Computed values

When ZnAg2SiSe4 [I222] is calculated with r2SCAN+rVV10, the magnetic moment is 0.0 μB/atom.
We ran r2SCAN on La2Cu2Ge2NH [P-4m2] and found that its magnetic moment is 0.0 μB/atom.
When Ta5Sn2C4 [R-3m] is calculated with r2SCAN, the magnetic moment is 0.0 μB/atom.
We ran r2SCAN on β-MoB [Cmcm] and found that its magnetic moment is 0.0 μB/atom.
When Mo16NbZn6LiO56 [P1] is calculated with r2SCAN (remark: the magnetic order is undecided), the magnetic moment is 0.0 μB/atom.
We ran r2SCAN on Rh3ReW2 [P2_1/m] and found that its magnetic moment is 0.0 μB/atom.
We ran r2SCAN on MgBeAl2Si2N6 [P1] and found that its magnetic moment is 0.0 μB/atom.
We ran r2SCAN on HfGe4O10 [C2/m] and found that its magnetic moment is 0.0 μB/atom.
We ran r2SCAN+rVV10 on ScFr6Sb3 [P2_1/m] and found that its magnetic moment is 0.0 μB/atom.
When Zn3CdTeSe3 [R3m] is calculated with r2SCAN+rVV10, the magnetic moment is 0.0 μB/atom.
We ran r2SCAN+rVV10 on Cs2As6Te [Cm] and found that its magnetic moment is 0.0 μB/atom.
We ran HSE06 on BeCu2SiSe2S2 [C2] and found that its magnetic moment is 0.0 μB/atom.